The etch step (*O)2SiF(OH) + HF(g) + H2O(g) → (*O)SiF2(OH) + *OH + H2O(g) (HF breaking the Si-O back bond, with H2O as the proton's relay) on α-quartz SiO2(0001) with 9.7 geminal silanols per nm² (1.44 nm² cell) was studied in ωB97M-V//r²SCAN+rVV10 (remark: not checked against measurements), where its co-adsorption energy of both molecules before reaction (negative if bound) equals -0.94 eV, its reaction energy (from the separated reactants to the separated products) equals 0.32 eV, its reaction energy (from the separated reactants to the separated products, at the best site found) equals -0.33 eV and its reaction energy (from the separated reactants to the adsorbed products, before desorption) equals -0.23 eV.